First-principles data

At the ωB97M-V/SMD//B3LYP-D4 with no outer waters level, aqueous [MoO3F(OH)]²⁻ (distorted trigonal bipyramidal, singlet) shows a Mo-F bond order (Wiberg) of 0.29, a lowest molybdenum–oxido Wiberg bond order of 1.43, a largest Wiberg bond order between Mo and an oxo ligand of 1.47 and a WBI(Mo–OH) of 0.59.